Simulation summary

| crystal | symmetry | system | theory | remark | surface energy [J m-2] |
|---|---|---|---|---|---|
| C49 TiSi2 | Cmcm | (100) surface, 7.0 Å film | PET-OMat-S (machine-learned potential) | - | 1.93 |
| monoclinic ordered Sn0.5Ge0.5Te(0 1 0) | Cm, #8 | 6.5 Å film | PET-OMat-S (machine-learned potential) | - | 0.33 |
| RhCo | P-6m2 | (11-20) surface, 7.9 Å film | PBEsol | - | 2.74 |
| karrooite (MgTi2O5) | Cmcm, #63 | (0 0 1) surface, 5.1 Å film | PBE | - | 1.12 |
| orthorhombic Sc2AlAs3(0 0 1) | Immm, #71 | 5.7 Å film | PBEsol | doubtful: it includes the strain energy of another functional's geometry | 1.42 |
| InGaNAs | P3m1 | (11-20) surface, 5.6 Å film | PET-MAD-S 1.6 (machine-learned potential) | - | 0.70 |
| Re2C | P63/mmc | (10-10) surface, 9.9 Å film | PET-MAD-S 1.6 (machine-learned potential) | - | 3.72 |
| Ca2N | R-3m | (11-20) surface, 5.3 Å film | PET-OMAD-S (machine-learned potential) | - | 0.73 |
| trigonal ordered Ga0.5Al0.5As(11-20) | P3m1, #156 | 10.0 Å film | PBEsol | - | 0.67 |
| rhombohedral MgS2(11-20) | R-3m, #166 | 21.9 Å film | r²SCAN | - | 0.68 |
| B33 ZrNi(0 0 1) | - | 10.2 Å film | revPBE | doubtful: it includes the strain energy of another functional's geometry | 1.99 |
| fluorite-type Al2Cu | Fm-3m | (110) surface, 12.3 Å film | PBE+D3 | doubtful: it includes the strain energy of another functional's geometry | 1.59 |